Crystal & Space group & Method & Result \\
\hline
Rb2KInH6 & Fm-3m & G0W0 with the Bethe-Salpeter equation (from r²SCAN) & lowest direct exciton energy (G0W0+BSE) 3.80 eV; calculated exciton binding energy Eb accounted for in the optical band gap 0.66 eV \\
β-GaAlO3 & - & G0W0 with the Bethe-Salpeter equation (from r²SCAN) & lowest direct exciton energy (G0W0+BSE) 5.93 eV; calculated exciton binding energy Eb accounted for in the optical band gap 0.41 eV \\
hexagonal MoSi2N4 & P6_3/mmc & G0W0 with the Wannier-Mott model (from r²SCAN) & lowest direct exciton energy (G0W0+BSE) 2.59 eV \\
phoenicochroite (Pb2CrO5) & - & G0W0 with the Bethe-Salpeter equation (from r²SCAN) & lowest direct exciton energy (G0W0+BSE) 2.97 eV; calculated exciton binding energy Eb accounted for in the optical band gap 0.68 eV \\
orthorhombic InBr & Cmcm & G0W0 with the Wannier-Mott model (from r²SCAN) & lowest direct exciton energy (G0W0+BSE) 2.21 eV \\
orthorhombic CaSO4 & Cmce & G0W0 with the Bethe-Salpeter equation (from r²SCAN) & lowest direct exciton energy (G0W0+BSE) 9.00 eV; calculated exciton binding energy Eb accounted for in the optical band gap 1.07 eV \\
rhombohedral Li2ZrCl6 & R-3 & G0W0 with the Bethe-Salpeter equation (from r²SCAN) & lowest direct exciton energy (G0W0+BSE) 4.80 eV; calculated exciton binding energy Eb accounted for in the optical band gap 1.61 eV \\
triclinic Tl4TeO5 & P-1 & G0W0 with the Bethe-Salpeter equation (from r²SCAN) & lowest direct exciton energy (G0W0+BSE) 2.62 eV; calculated exciton binding energy Eb accounted for in the optical band gap 0.23 eV \\
rhombohedral CdInAsS & R3m & G0W0 with the Wannier-Mott model (from r²SCAN) & lowest direct exciton energy (G0W0+BSE) 0.95 eV \\
β-SrCN2 & - & G0W0 with the Bethe-Salpeter equation (from r²SCAN) & lowest direct exciton energy (G0W0+BSE) 5.10 eV; calculated exciton binding energy Eb accounted for in the optical band gap 1.38 eV \\
orthorhombic BaGeN2 & Cmce & G0W0 with the Wannier-Mott model (from r²SCAN) & lowest direct exciton energy (G0W0+BSE) 3.57 eV \\
monoclinic Rb2SbBrCl4 & Cm & G0W0 with the Bethe-Salpeter equation (from r²SCAN) & lowest direct exciton energy (G0W0+BSE) 4.23 eV; calculated exciton binding energy Eb accounted for in the optical band gap 1.32 eV \\